First-principles data

Ba2NdO6Sb in R-3, neodymium monovacancy by r2SCAN with HSE06 band edges (remark: further charges may be stable) → number of unpaired spins in the +3 charge state (4f electrons not counted) 0.00, number of unpaired spins in the +2 charge state (4f electrons not counted) 1, number of unpaired spins in the +1 charge state (4f electrons not counted) 2, number of unpaired spins in the -3 charge state (4f electrons not counted) 0.00
MgS4Zn3 (001) surface in Pm, ZnS termination above MgS, from the bulk band edges by r2SCAN → ionization potential (IP) 6.8 eV
Sr0.762Ca2.238SnO in Pm-3m, disordered solid solution by HSE06 → calculated energy band gap 0.3 eV
CuMg2 (001) surface in Fddd, Mg termination above 2 Cu by r2SCAN → electron work function 3.8 eV
AlInSb2 in R3m, indium-on-aluminum antisite, at the defect's most favorable μ limit by r2SCAN+rVV10 with HSE06 band edges → formation energy (EF = Eg/2) -0.10 eV
HgS2Zn in Pmn21, interstitial hydrogen atom by HSE06 → (+1/0) defect level above the top of the valence band 1.48 eV, (+1/0) defect level below the bottom of the conduction band 0.01 eV
Ba3Cs2Cu2S10Sb2 in C2/m, oxygen replacing sulfur, lattice site 8j, frac. coords. 0.17 0.26 0.23, grown under conditions where the defect forms most readily by r2SCAN+rVV10 with HSE06 band edges (remark: further charges may be stable) → defect formation energy at the valence band maximum (q = 0) 0.86 eV
Ba3CaO9Ru2 (01-12) surface in P-3m1, half a layer of O termination above BaRu, from the bulk band edges by r2SCAN → EA 3.2 eV